PtGa8Ge3Br32 (space group C2/m); rev-vdW-DF2; magnetization M 0.00 Bohr magnetons per atom
Sn$_5$Se$_2$I$_6$ (space group C2/m, No. 12); r2SCAN+rVV10; magnetization M 0.00 Bohr magnetons per atom
NbSeS (space group P-3m1); r2SCAN+D4 (remark: the magnetic order is undecided); magnetization M 0.28 Bohr magnetons per atom
PbFe$_2$O(PO$_4$)$_2$ (space group Pmc2$_1$, No. 26); r2SCAN+U; magnetization M 0.00 Bohr magnetons per atom
Ba2Zn3Ge5 (space group P-4m2); DFT-r2SCAN; magnetization M 0.00 Bohr magnetons per atom
Cs$_4$ZnP$_2$ (space group R$\bar{3}$m, No. 166); DFT-r2SCAN; magnetization M 0.00 Bohr magnetons per atom
Sc$_2$TeSe (space group R$\bar{3}$m, No. 166); DFT-r2SCAN; magnetization M 0.00 Bohr magnetons per atom
Mg$_4$TiN$_4$ (space group Cmcm, No. 63); r2SCAN+rVV10; magnetization M 0.00 Bohr magnetons per atom